DFT results

At the r2SCAN+rVV10 on rescaled r2SCAN geometries level, F migration by the interstitial mechanism in MoN [Pnma] (remark: not checked against measurements; the small cell strains the saddle, raising its energy) shows an activation energy for migration in the (100) plane neglecting zero-point energy of 2.11 eV and a migration energy Em within the (100) plane including r2SCAN ZPE of 2.09 eV.